formula & symmetry & method & remark & net spin moment [Bohr magnetons per atom] \\
\hline
HfVZn2 intermetallic & P4/nmm, No. 129 & r2SCAN & - & 0.23 \\
yttrium cobalt titanium nitride (Y2CoTi2N5) & C2/m, No. 12 & r2SCAN & - & 0.01 \\
neodymium palladium hydride (NdPd3H4) & Pm-3n, No. 223 & r²SCAN+rVV10 & 4f moments left out & 0.00 \\
calcium mercury arsenide (CaHg2As2) & P-3m1, No. 164 & r²SCAN+rVV10 & - & 0.00 \\